Calculated properties

At the rSCAN level, ZrGe2SiO8 (space group Imm2, orthorhombic) (at 4 GPa) shows a theoretical smallest direct gap of 2.824 eV.
At the HSE06 level, NaCaSb (space group P4/nmm, tetragonal) shows a theoretical smallest direct gap of 1.992 eV.
According to HSE06, a 2D sheet of SnBiSbS4 has a theoretical smallest direct gap of 1.138 eV.
According to PBEsol, ordered Hf0.5Zr0.5O2 (space group I-4m2, tetragonal) has a theoretical smallest direct gap of 4.249 eV.
According to HSE06+D3(BJ), CdBeSeTe (space group P3m1, trigonal) has a theoretical smallest direct gap of 1.226 eV.
According to r2SCAN+rVV10, Ge3SiO8 (space group P2/m) has a theoretical smallest direct gap of 2.946 eV.
At the LDA level, InGaAl2N4 (space group Pm, monoclinic) shows a theoretical smallest direct gap of 1.731 eV.
At the HSE06 level, Ga2AsBi (space group P-4m2, tetragonal) (-2.25% biaxial strain in the (110) plane, other dimensions held) shows a theoretical smallest direct gap of 0.180 eV.
At the r2SCAN level, Pb3ZrTi2O9 (space group Pm, monoclinic) shows a theoretical smallest direct gap of 2.573 eV.
At the LDA (VWN) level, MgCdSSe (space group Pmm2, orthorhombic) shows a theoretical smallest direct gap of 1.463 eV.
At the HSE06 level, ZnCdIn4O8 (space group F-43m) shows a theoretical smallest direct gap of 2.732 eV.
According to PBEsol, ordered Sc0.5Ga0.5N (space group P3m1, trigonal) (+4.5% biaxial strain in the (11-20) plane, other dimensions held) has a theoretical smallest direct gap of 1.715 eV.
At the HSE06@PBE level, Na2WO4 (space group Fd-3m) shows a theoretical smallest direct gap of 6.531 eV.
At the PBE0 level, Na2RbBiI6 (space group Fm-3m, cubic) shows a theoretical smallest direct gap of 4.084 eV.
At the PBEsol level, HfZrTi2O8 (space group Pm, monoclinic) shows a theoretical smallest direct gap of 3.395 eV.
According to PBE, NaLiSe (space group F-43m, cubic) (-1.5% biaxial strain in the (001) plane) has a theoretical smallest direct gap of 2.558 eV.